Relaxed structures from a DFT study of these cases:
- a Ga dangling bond (backed by three N) with added NH2 near the interface of Al2SiO5 on GaN(0001)
- a Ga dangling bond (backed by three N) near the interface of Al2SiO5 on GaN(0001)

They can include metastable forms and reference structures, such as a clean host or a free molecule. Learned potentials proposed many of the starting structures, and made any amorphous part.

A periodic cell (Al30Ga75H5N76O76Si15), relaxed in r2SCAN:
277
Lattice="11.4785 0 0 -0.4415 11.47 0 0.5053 -0.5656 23.5528" pbc="T T T"
N 3.59 0.92 0.025
N 7.24 8.607 0.035
N 0.998 10.13 0.041
N 0.475 1.662 0.064
N 2.703 3.959 0.078
N 8.077 5.55 0.071
N 10.285 7.842 0.056
N 9.384 10.87 0.073
Ga 8.459 0.717 0.504
Ga 5.385 1.495 0.493
Ga 3.641 7.531 0.534
Ga 7.57 3.734 0.552
Ga 4.513 4.513 0.575
Ga 1.419 5.29 0.618
Ga 9.881 5.999 0.599
Ga 6.698 6.826 0.616
Ga 5.848 9.828 0.56
Ga 2.822 10.55 0.588
Ga 2.251 2.19 0.687
Ga 10.695 3.002 0.651
Ga 0.587 8.325 0.651
Ga 8.939 9.077 0.715
Ga -0.327 11.375 0.715
N 8.47 0.681 2.482
N 5.395 1.442 2.474
N 7.595 3.736 2.514
N 4.511 4.495 2.548
N 3.618 7.557 2.529
N 5.845 9.876 2.525
N 2.296 2.188 2.612
N 10.693 2.974 2.592
N 1.43 5.289 2.57
N 9.827 6.031 2.56
N 6.721 6.807 2.573
N 0.564 8.326 2.583
N 8.948 9.095 2.632
N 2.761 10.613 2.551
N -0.343 11.373 2.631
Ga 6.711 0.181 3.165
Ga 3.645 0.918 3.196
Ga 0.532 1.695 3.245
Ga 8.911 2.465 3.166
Ga 5.83 3.223 3.161
Ga 2.751 3.994 3.192
Ga 11.148 4.762 3.206
Ga 8.043 5.522 3.17
Ga 4.945 6.285 3.17
Ga 1.887 7.054 3.225
Ga 10.275 7.809 3.221
Ga 7.155 8.589 3.197
Ga 4.079 9.333 3.179
Ga 1.008 10.109 3.228
Ga 9.353 10.893 3.22
N 6.713 0.175 5.128
N 8.922 2.461 5.121
N 5.827 3.222 5.12
N 11.15 4.749 5.149
N 8.037 5.518 5.127
N 4.942 6.288 5.133
N 7.153 8.59 5.149
N 4.069 9.343 5.147
N 3.627 0.923 5.157
N 0.54 1.69 5.19
N 2.74 3.986 5.153
N 1.871 7.054 5.169
N 10.268 7.82 5.168
N 0.992 10.115 5.173
N 9.366 10.889 5.165
Ga 9.813 6.017 5.747
Ga 11.582 -0.096 5.819
Ga 8.475 0.689 5.777
Ga 5.386 1.447 5.779
Ga 2.311 2.206 5.811
Ga 10.687 2.969 5.778
Ga 7.592 3.729 5.755
Ga 4.507 4.506 5.769
Ga 1.432 5.272 5.799
Ga 6.705 6.798 5.761
Ga 3.635 7.561 5.807
Ga 0.562 8.335 5.811
Ga 8.922 9.095 5.776
Ga 5.827 9.859 5.789
Ga 2.752 10.61 5.825
N 8.478 0.692 7.723
N 5.371 1.449 7.729
N 10.692 2.963 7.729
N 7.587 3.721 7.708
N 4.497 4.507 7.722
N 1.432 5.282 7.75
N 9.818 5.999 7.678
N 6.699 6.799 7.717
N 8.928 9.094 7.73
N 11.58 -0.102 7.782
N 2.302 2.203 7.783
N 3.627 7.557 7.758
N 0.569 8.352 7.756
N 5.825 9.858 7.75
N 2.74 10.603 7.794
Ga 6.708 0.187 8.347
Ga 11.152 4.745 8.345
Ga 8.04 5.521 8.285
Ga 10.276 7.787 8.283
Ga 3.628 0.912 8.414
Ga 0.521 1.69 8.392
Ga 8.929 2.471 8.364
Ga 5.81 3.239 8.355
Ga 2.746 4.008 8.395
Ga 4.936 6.277 8.398
Ga 1.865 7.069 8.44
Ga 7.16 8.577 8.358
Ga 4.066 9.319 8.437
Ga 9.351 10.888 8.369
Ga 0.98 10.112 8.49
N 8.047 5.522 10.212
N 10.28 7.723 10.174
N 6.699 0.214 10.278
N 8.938 2.49 10.33
N 5.796 3.253 10.305
N 11.171 4.73 10.299
N 7.177 8.572 10.333
N 9.308 10.913 10.33
N 3.621 0.903 10.388
N 0.498 1.692 10.36
N 2.733 4.013 10.364
N 4.936 6.26 10.355
N 1.841 7.095 10.382
N 4.08 9.292 10.394
N 0.962 10.155 10.51
Ga 7.577 3.78 10.838
Ga 9.813 5.994 10.788
Ga 8.982 9.055 10.82
Ga 8.43 0.718 10.947
Ga 5.385 1.457 10.931
Ga 2.279 2.211 10.886
Ga 6.717 6.768 10.88
Ga 5.848 9.877 10.923
Ga 11.479 -0.062 11.043
Ga 10.692 2.998 10.979
Ga 4.491 4.508 11.044
Ga 1.424 5.315 10.974
Ga 3.62 7.516 11.124
Ga 0.438 8.36 11.108
Ga 2.8 10.571 11.118
N 10.123 8.982 12.322
O 6.097 10.274 12.641
O 2.215 2.099 12.749
O 7.567 3.836 12.691
O 9.812 5.727 12.674
O 6.896 6.444 12.67
O 8.314 1.075 12.833
O 5.445 1.791 12.794
H 10.028 8.096 12.805
O 11.042 0.396 12.916
O 11.082 3.176 12.892
O 4.179 4.132 12.912
O 1.224 5.423 12.889
O 3.668 7.016 12.893
O 1.103 8.068 12.899
O 3.294 10.389 12.89
H 10.113 9.708 13.014
Al 7.088 2.269 13.4
Al 0.597 1.794 13.519
Al 11.146 4.859 13.492
Al 8.213 5.424 13.489
Al 3.855 2.23 13.595
Al 2.228 6.651 13.792
Al 9.463 0.24 13.923
O 8.247 10.026 14.048
Si 6.526 10.034 14.138
Al 6.372 7.032 14.282
Si 0.673 8.72 14.328
Si 4.321 4.733 14.445
Si 2.853 10.781 14.375
O 1.289 10.205 14.451
O 3.436 0.878 14.621
O 8.151 7.031 14.631
O 5.986 8.63 14.697
O 8.833 4.472 14.836
O 5.623 5.554 14.818
O 10.655 8.454 14.858
Al 8.903 8.572 15.002
O 7.107 2.424 15.069
O 4.115 3.221 15.131
O 3.009 5.486 15.106
O 6.553 -0.3 15.179
O 0.77 1.706 15.191
O 1.429 7.556 15.226
O 11.213 5.329 15.264
O 9.697 0.791 15.503
O 3.555 10.274 15.829
Si 9.789 4.81 16.026
Al 0.123 6.842 16.417
O 8.69 9.306 16.499
Al 5.636 -0.366 16.646
Al 1.056 0.81 16.579
Si 6.665 2.447 16.564
O 5.303 1.52 16.822
Al 3.614 2.412 16.754
O 10.143 3.421 16.854
O 1.807 3.499 16.947
O 0.748 10.559 16.893
Al 9.499 1.45 17.043
Al 2.796 5.061 16.959
O 9.659 6.155 16.95
O 6.609 3.901 17.209
O 2.688 0.97 17.292
O 1.45 6.15 17.432
Al 2.668 10.635 17.388
O 7.761 1.61 17.512
O 11.209 8.112 17.572
Al 0.272 3.27 17.701
O 4.02 3.895 17.75
O 3.883 6.626 17.698
O 6.708 6.795 17.743
O 6.542 10.139 17.785
O 11.317 1.414 17.881
Si 8.155 9.735 17.907
Si 0.411 9.441 18.045
O 2.053 9.081 18.233
O 4.223 10.817 18.201
O 9.349 -0.246 18.312
Al 8.428 6.738 18.254
Al 2.38 7.321 18.446
Si 5.313 6.911 18.529
Al 5.573 4.092 18.591
O 8.427 8.448 18.868
O 11.346 4.094 19.183
Al 5.433 10.074 19.226
Al 10.754 0.2 19.274
O 8.839 5.298 19.27
O 4.965 8.314 19.291
O 11.264 10.256 19.251
Al 7.557 1.727 19.376
O 9.192 2.53 19.363
O 6.222 2.827 19.631
Si 9.772 4.07 19.646
O 5.383 5.591 19.551
O 7.068 0.097 19.98
O 2.063 6.962 20.058
O 10.691 0.919 20.932
O 5.346 10.026 21.09
O 1.765 -0.372 21.315
O 7.7 1.999 21.323
O 1.434 2.559 21.296
O 10.114 3.789 21.277
O 2.331 4.723 21.3
O 9.388 7.303 21.294
O 6.358 7.495 21.342
O 8.039 9.864 21.338
O 4.625 2.625 21.4
O 0.236 8.643 21.448
O 2.931 9.034 21.364
Si 6.258 2.942 21.498
Al 0.464 4.224 21.541
O 6.715 4.485 21.495
Al 5.677 5.873 21.501
O 0.264 6.01 21.459
Si 2.431 6.351 21.492
O 4.059 6.674 21.499
Al 4.613 8.431 21.518
Si 6.75 10.805 21.482
Al 9.452 2.133 21.585
Al 7.933 8.144 21.683
Al 0.849 0.99 21.766
Al 3.061 3.204 21.784
Si 10.874 7.309 21.849
Si 1.525 9.585 21.818
H 4.043 0.352 22.557
H 8.538 4.994 22.603
H 9.893 10.23 22.607
N 7.18 -0.34 23.254
N 6.322 2.688 23.406
N 2.317 6.517 23.363
N 9.469 1.928 23.458
N 11.695 4.161 23.497
N 5.478 5.712 23.524
N 4.633 8.732 23.49

A periodic cell (Al30Ga75H5N76O76Si15, charge +3, net moment 1 μB), relaxed in r2SCAN:
277
Lattice="11.4785 0 0 -0.4415 11.47 0 0.5053 -0.5656 23.5528" pbc="T T T"
N 3.608 0.926 0.042
N 8.094 5.542 0.046
N 1.031 10.137 0.035
N 0.493 1.669 0.064
N 2.717 3.96 0.097
N 10.32 7.841 0.05
N 9.413 10.872 0.065
N 4.973 6.279 0.357
Ga 8.495 0.73 0.484
Ga 5.408 1.472 0.498
Ga 7.584 3.721 0.532
Ga 10.71 3.006 0.646
Ga 1.449 5.3 0.643
Ga 9.901 6.002 0.604
Ga 6.786 6.849 0.627
Ga 3.599 7.589 0.571
Ga 5.913 9.838 0.558
Ga 2.834 10.581 0.613
Ga 2.26 2.188 0.699
Ga 4.496 4.441 0.663
Ga 0.607 8.34 0.662
Ga 8.96 9.082 0.686
Ga -0.305 11.381 0.707
N 8.489 0.691 2.47
N 5.413 1.439 2.484
N 7.609 3.741 2.509
N 5.873 9.875 2.523
N 2.305 2.192 2.624
N 10.704 2.983 2.592
N 4.514 4.482 2.613
N 1.445 5.296 2.593
N 9.839 6.039 2.561
N 6.751 6.813 2.587
N 3.624 7.574 2.558
N 0.576 8.335 2.594
N 8.96 9.099 2.612
N 2.775 10.621 2.566
N -0.329 11.377 2.628
Ga 6.737 0.185 3.162
Ga 3.661 0.928 3.204
Ga 0.539 1.699 3.247
Ga 8.925 2.469 3.165
Ga 5.857 3.213 3.179
Ga 2.749 3.988 3.227
Ga 11.156 4.766 3.213
Ga 8.064 5.515 3.181
Ga 4.964 6.289 3.176
Ga 1.891 7.062 3.247
Ga 10.283 7.817 3.221
Ga 7.18 8.596 3.208
Ga 4.104 9.351 3.184
Ga 1.018 10.117 3.236
Ga 9.365 10.897 3.208
N 6.722 0.186 5.123
N 8.926 2.47 5.123
N 5.838 3.23 5.135
N 8.048 5.524 5.136
N 4.947 6.295 5.133
N 4.076 9.355 5.143
N 3.634 0.936 5.161
N 0.54 1.702 5.191
N 2.739 3.992 5.175
N 11.146 4.763 5.158
N 1.871 7.066 5.187
N 10.267 7.832 5.172
N 7.158 8.597 5.157
N 0.993 10.125 5.181
N 9.365 10.896 5.159
Ga 11.575 -0.081 5.814
Ga 8.479 0.7 5.781
Ga 5.393 1.455 5.785
Ga 2.308 2.211 5.82
Ga 10.685 2.982 5.786
Ga 7.599 3.739 5.77
Ga 4.509 4.515 5.777
Ga 1.427 5.279 5.806
Ga 9.814 6.038 5.767
Ga 6.706 6.801 5.763
Ga 3.644 7.575 5.802
Ga 0.555 8.35 5.819
Ga 8.923 9.109 5.784
Ga 5.828 9.877 5.783
Ga 2.757 10.625 5.819
N 8.479 0.701 7.73
N 5.375 1.461 7.73
N 10.687 2.98 7.737
N 7.591 3.735 7.72
N 4.492 4.517 7.73
N 1.424 5.284 7.75
N 9.815 6.031 7.708
N 6.687 6.793 7.712
N 3.634 7.568 7.748
N 8.911 9.106 7.744
N 5.809 9.879 7.732
N 11.565 -0.084 7.773
N 2.297 2.208 7.784
N 0.557 8.365 7.773
N 2.741 10.619 7.778
Ga 8.036 5.532 8.307
Ga 10.26 7.816 8.31
Ga 7.118 8.578 8.326
Ga 6.71 0.195 8.353
Ga 3.632 0.925 8.411
Ga 0.516 1.702 8.395
Ga 8.928 2.479 8.377
Ga 5.812 3.247 8.358
Ga 2.741 4.008 8.396
Ga 11.144 4.759 8.359
Ga 4.93 6.282 8.41
Ga 1.877 7.064 8.395
Ga 4.06 9.334 8.428
Ga 9.349 10.9 8.374
Ga 0.984 10.149 8.457
N 8.042 5.545 10.236
N 6.699 0.218 10.283
N 8.931 2.492 10.341
N 5.793 3.263 10.302
N 11.15 4.76 10.309
N 1.861 7.075 10.333
N 10.269 7.808 10.253
N 7.092 8.565 10.271
N 3.622 0.921 10.376
N 0.486 1.696 10.357
N 2.716 4.015 10.363
N 4.909 6.265 10.379
N 4.053 9.306 10.379
N 9.307 10.9 10.359
N 0.968 10.187 10.46
Ga 8.866 9.086 10.736
Ga 7.571 3.785 10.849
Ga 9.803 6.026 10.84
Ga 5.384 1.468 10.927
Ga 2.269 2.212 10.884
Ga 6.687 6.77 10.893
Ga 0.544 8.352 10.907
Ga 5.811 9.889 10.921
Ga 11.484 -0.058 11.05
Ga 8.424 0.722 10.973
Ga 10.685 3.008 10.98
Ga 4.476 4.499 11.037
Ga 1.412 5.315 10.967
Ga 3.602 7.542 11.119
Ga 2.795 10.602 11.109
N 9.073 8.471 12.504
O 6.108 10.241 12.642
O 2.22 2.064 12.743
O 7.518 3.795 12.702
O 9.752 5.644 12.695
O 6.895 6.46 12.703
O 0.478 8.291 12.724
O 5.445 1.764 12.793
H 8.399 7.784 12.847
O 11.063 0.339 12.907
O 8.342 1.032 12.852
O 11.093 3.147 12.879
O 4.164 4.138 12.897
O 1.162 5.472 12.865
O 3.462 7.159 12.898
H 10.01 8.288 12.866
O 3.312 10.424 12.868
Al 7.095 2.209 13.416
Al 0.598 1.756 13.506
Al 11.121 4.824 13.484
Al 8.159 5.344 13.511
Al 3.853 2.169 13.587
Al 9.5 0.159 13.928
Al 2.208 6.524 13.873
O 8.189 10 14.116
Si 0.512 8.784 14.244
Si 6.464 10.003 14.158
Si 4.322 4.668 14.443
Al 6.37 7.001 14.358
O 1.324 10.159 14.428
Si 2.858 10.751 14.368
O 3.434 0.851 14.648
O 8.132 7.005 14.694
O 5.918 8.594 14.696
O 5.593 5.524 14.824
O 8.726 4.426 14.881
O 10.527 8.746 14.854
O 1.214 7.494 15.042
O 7.127 2.306 15.089
O 4.123 3.169 15.112
O 2.98 5.406 15.081
Al 8.831 8.579 15.094
O 6.507 -0.353 15.225
O 0.735 1.661 15.175
O 11.165 5.24 15.252
O 9.701 0.673 15.531
O 3.537 10.236 15.827
Si 9.742 4.728 16.023
Al 11.541 6.753 16.43
Al 0.979 0.75 16.559
Si 6.659 2.39 16.573
O 8.496 9.154 16.624
Al 5.56 -0.367 16.671
Al 3.554 2.335 16.704
O 5.278 1.486 16.846
O 10.085 3.334 16.828
O 1.742 3.457 16.878
Al 2.729 4.986 16.92
O 9.671 6.094 16.942
O 0.686 10.502 16.867
Al 9.462 1.355 17.058
O 6.549 3.869 17.152
O 2.621 0.918 17.262
Al 2.584 10.59 17.348
O 1.448 6.151 17.381
O 3.87 6.56 17.471
O 6.744 6.825 17.536
O 11.125 8.071 17.52
O 7.754 1.638 17.592
Al 11.699 3.213 17.656
O 3.933 3.824 17.718
O 11.282 1.368 17.887
Si 0.354 9.381 18.017
Si 8.089 9.711 18.03
O 6.499 10.203 17.95
Al 8.432 6.755 18.198
Si 5.307 6.892 18.221
O 2 9.017 18.176
O 4.122 10.775 18.198
O 9.351 -0.298 18.317
Al 2.44 7.294 18.376
Al 5.487 4.018 18.497
O 8.341 8.403 18.997
O 11.338 4.181 19.054
O 4.866 8.189 19.085
Al 5.249 9.891 19.163
O 11.242 10.193 19.246
Al 10.748 0.154 19.297
O 8.796 5.331 19.278
O 5.386 5.608 19.302
O 9.239 2.596 19.423
Al 7.575 1.917 19.461
Si 9.816 4.15 19.628
O 6.163 2.939 19.68
O 2.234 6.92 20.002
O 7.367 0.365 20.251
O 10.704 0.943 20.925
Al 5.603 6.018 21.004
O 5.458 10.007 20.957
O 1.769 -0.356 21.302
O 1.449 2.578 21.316
O 10.227 3.885 21.253
O 2.43 4.708 21.319
O 9.477 7.232 21.285
O 6.381 7.537 21.255
O 2.995 9.097 21.343
O 7.739 2.485 21.38
O 0.31 8.637 21.431
O 8.127 9.835 21.359
Al 9.481 2.23 21.534
O 4.606 2.411 21.452
O 0.461 6.058 21.481
Si 2.428 6.34 21.488
Si 6.855 10.798 21.471
Si 6.156 2.997 21.581
Al 0.543 4.23 21.59
O 4.101 6.707 21.593
Al 8.008 8.112 21.579
Al 4.638 8.494 21.638
O 6.179 4.613 21.721
Al 0.852 1.003 21.759
Al 3.102 3.162 21.798
Si 1.569 9.613 21.808
Si 10.956 7.312 21.851
H 4.068 0.387 22.574
H 8.6 5.011 22.578
H 9.911 10.24 22.597
N 7.212 -0.356 23.249
N 9.493 1.942 23.427
N 2.344 6.53 23.388
N 6.308 2.685 23.463
N 11.727 4.176 23.518
N 7.774 8.026 23.528
N 4.669 8.767 23.526

A periodic cell (Al30Ga75H5N76O76Si15, charge +4), relaxed in r2SCAN:
277
Lattice="11.4785 0 0 -0.4415 11.47 0 0.5053 -0.5656 23.5528" pbc="T T T"
N 3.61 0.922 0.043
N 8.097 5.538 0.047
N 10.325 7.84 0.048
N 1.034 10.136 0.032
N 0.493 1.667 0.063
N 2.716 3.957 0.105
N 9.416 10.87 0.062
N 4.985 6.254 0.341
Ga 8.501 0.729 0.484
Ga 5.41 1.464 0.499
Ga 7.592 3.716 0.533
Ga 10.711 3.003 0.647
Ga 1.446 5.296 0.65
Ga 9.906 6.002 0.605
Ga 6.795 6.846 0.615
Ga 3.606 7.579 0.553
Ga 5.918 9.84 0.555
Ga 2.833 10.579 0.615
Ga 2.258 2.179 0.702
Ga 4.489 4.424 0.673
Ga 0.609 8.341 0.664
Ga 8.966 9.082 0.684
Ga -0.303 11.379 0.706
N 8.49 0.69 2.469
N 5.412 1.438 2.482
N 7.61 3.739 2.509
N 5.874 9.876 2.519
N 2.305 2.19 2.626
N 10.705 2.983 2.592
N 4.515 4.486 2.624
N 1.442 5.295 2.599
N 9.837 6.04 2.561
N 6.741 6.809 2.585
N 3.638 7.562 2.558
N 0.577 8.334 2.595
N 8.96 9.097 2.61
N 2.775 10.618 2.567
N -0.328 11.375 2.627
Ga 6.739 0.188 3.16
Ga 3.659 0.927 3.205
Ga 0.537 1.697 3.247
Ga 8.928 2.465 3.165
Ga 5.864 3.205 3.177
Ga 2.738 3.985 3.229
Ga 11.15 4.765 3.215
Ga 8.069 5.507 3.176
Ga 4.964 6.285 3.197
Ga 1.885 7.06 3.244
Ga 10.283 7.818 3.22
Ga 7.18 8.604 3.202
Ga 4.107 9.357 3.18
Ga 1.017 10.117 3.239
Ga 9.366 10.898 3.205
N 6.721 0.185 5.121
N 8.924 2.472 5.123
N 5.834 3.231 5.131
N 8.045 5.529 5.133
N 4.947 6.294 5.145
N 4.075 9.351 5.14
N 3.632 0.935 5.16
N 0.538 1.703 5.191
N 2.739 3.993 5.176
N 11.143 4.766 5.163
N 1.873 7.068 5.19
N 10.267 7.834 5.173
N 7.156 8.593 5.153
N 0.991 10.124 5.184
N 9.364 10.897 5.156
Ga 11.575 -0.08 5.814
Ga 8.479 0.7 5.778
Ga 5.391 1.452 5.781
Ga 2.307 2.207 5.819
Ga 10.685 2.982 5.786
Ga 7.598 3.739 5.766
Ga 4.508 4.512 5.784
Ga 1.427 5.278 5.806
Ga 9.814 6.043 5.767
Ga 6.707 6.803 5.769
Ga 3.644 7.575 5.808
Ga 0.552 8.353 5.821
Ga 8.923 9.113 5.776
Ga 5.829 9.877 5.779
Ga 2.756 10.624 5.817
N 8.478 0.702 7.728
N 5.374 1.463 7.726
N 10.685 2.983 7.736
N 7.588 3.738 7.717
N 4.491 4.518 7.734
N 9.813 6.036 7.718
N 6.686 6.795 7.718
N 8.909 9.107 7.739
N 5.807 9.878 7.73
N 11.564 -0.084 7.776
N 2.296 2.21 7.782
N 1.424 5.284 7.75
N 3.631 7.569 7.753
N 0.552 8.363 7.787
N 2.741 10.619 7.778
Ga 6.707 0.198 8.347
Ga 8.031 5.531 8.31
Ga 10.246 7.825 8.311
Ga 7.118 8.582 8.327
Ga 3.63 0.927 8.407
Ga 0.515 1.704 8.392
Ga 8.926 2.48 8.372
Ga 5.81 3.247 8.358
Ga 2.739 4.008 8.397
Ga 11.143 4.758 8.36
Ga 4.926 6.282 8.414
Ga 1.875 7.062 8.4
Ga 4.056 9.336 8.431
Ga 9.346 10.902 8.373
Ga 0.985 10.154 8.461
N 8.043 5.545 10.239
N 6.696 0.221 10.278
N 8.931 2.495 10.336
N 5.793 3.264 10.302
N 11.152 4.758 10.309
N 1.861 7.071 10.335
N 10.275 7.806 10.278
N 7.097 8.569 10.273
N 3.622 0.925 10.373
N 0.488 1.698 10.355
N 2.717 4.016 10.364
N 4.909 6.267 10.383
N 4.049 9.308 10.383
N 9.306 10.901 10.358
N 0.971 10.188 10.467
Ga 8.854 9.103 10.78
Ga 5.382 1.469 10.929
Ga 2.27 2.213 10.884
Ga 7.569 3.784 10.85
Ga 9.804 6.015 10.85
Ga 6.688 6.774 10.892
Ga 0.559 8.358 10.921
Ga 5.807 9.891 10.912
Ga 11.485 -0.056 11.044
Ga 8.419 0.727 10.967
Ga 10.685 3.005 10.979
Ga 4.476 4.5 11.04
Ga 1.413 5.312 10.972
Ga 3.604 7.545 11.127
Ga 2.8 10.611 11.115
N 9.094 8.453 12.518
O 6.125 10.244 12.629
O 2.224 2.064 12.747
O 7.512 3.793 12.703
O 9.754 5.624 12.699
O 6.906 6.462 12.701
O 0.516 8.26 12.736
O 8.345 1.044 12.845
O 5.443 1.765 12.797
H 8.427 7.723 12.767
H 10.035 8.186 12.804
O 11.067 0.34 12.899
O 11.095 3.139 12.879
O 4.162 4.142 12.898
O 1.165 5.464 12.868
O 3.457 7.168 12.904
O 3.336 10.476 12.874
Al 7.092 2.21 13.42
Al 0.604 1.751 13.499
Al 11.128 4.813 13.488
Al 8.158 5.333 13.511
Al 3.855 2.18 13.591
Al 9.51 0.174 13.91
Al 2.194 6.536 13.875
O 8.172 10.046 14.135
Si 0.518 8.795 14.245
Si 6.45 10.017 14.153
Si 4.319 4.681 14.441
Al 6.375 7.007 14.354
O 1.341 10.164 14.416
Si 2.865 10.774 14.376
O 3.416 0.878 14.675
O 8.144 7.007 14.684
O 5.924 8.601 14.687
O 5.593 5.535 14.819
O 10.525 8.823 14.827
O 8.705 4.426 14.894
Al 8.836 8.599 15.047
O 7.136 2.297 15.095
O 4.132 3.182 15.115
O 2.974 5.414 15.079
O 1.188 7.494 15.055
O 6.476 -0.341 15.212
O 0.695 1.635 15.176
O 11.161 5.221 15.255
O 9.706 0.676 15.525
O 3.539 10.248 15.831
Si 9.736 4.717 16.025
Al 11.538 6.733 16.442
Al 0.98 0.746 16.574
Si 6.657 2.39 16.576
O 8.482 9.131 16.599
Al 5.556 -0.368 16.678
Al 3.556 2.322 16.693
O 10.075 3.32 16.828
O 5.278 1.485 16.852
O 1.729 3.445 16.856
Al 2.722 4.974 16.912
O 9.673 6.082 16.944
O 0.688 10.496 16.864
Al 9.461 1.357 17.062
O 6.538 3.867 17.158
O 2.618 0.915 17.272
O 1.447 6.138 17.391
Al 2.581 10.585 17.355
O 3.872 6.555 17.47
O 6.744 6.817 17.53
O 11.115 8.068 17.505
O 7.753 1.643 17.6
Al 11.694 3.209 17.656
O 3.917 3.813 17.721
O 11.277 1.365 17.89
O 6.498 10.207 17.94
Si 0.35 9.372 18.01
Si 8.089 9.705 18.003
Al 8.432 6.756 18.189
Si 5.308 6.888 18.216
O 1.996 9.007 18.173
O 4.12 10.77 18.204
O 9.354 -0.304 18.293
Al 2.443 7.287 18.374
Al 5.47 4.017 18.497
O 11.333 4.186 19.047
O 8.341 8.407 18.983
O 4.874 8.182 19.09
Al 5.253 9.884 19.157
O 11.236 10.182 19.241
Al 10.741 0.141 19.297
O 8.792 5.338 19.282
O 5.385 5.606 19.305
O 9.234 2.605 19.439
Al 7.572 1.936 19.463
Si 9.816 4.161 19.631
O 6.161 2.965 19.702
O 2.248 6.921 20.006
O 7.399 0.39 20.272
O 10.7 0.941 20.92
O 5.473 10.014 20.948
Al 5.59 6.034 20.998
O 1.765 -0.354 21.298
O 1.447 2.579 21.319
O 10.232 3.893 21.255
O 2.439 4.706 21.325
O 9.486 7.229 21.281
O 6.386 7.539 21.258
O 3.003 9.114 21.338
O 7.735 2.522 21.398
O 0.32 8.634 21.427
O 8.136 9.833 21.357
Al 9.48 2.234 21.527
O 4.605 2.403 21.463
O 0.477 6.06 21.485
Si 2.42 6.336 21.494
Si 6.868 10.802 21.472
Si 6.147 2.995 21.598
Al 0.546 4.227 21.596
O 4.096 6.719 21.6
Al 8.017 8.111 21.57
Al 4.639 8.509 21.636
Al 0.846 1.003 21.756
Al 3.099 3.156 21.803
O 6.136 4.628 21.757
Si 1.572 9.618 21.805
Si 10.963 7.313 21.851
H 4.067 0.381 22.574
H 8.612 5.006 22.579
H 9.914 10.24 22.595
N 7.217 -0.359 23.249
N 9.495 1.94 23.422
N 2.349 6.524 23.398
N 6.308 2.686 23.476
N 11.728 4.175 23.521
N 7.777 8.023 23.527
N 4.673 8.762 23.528
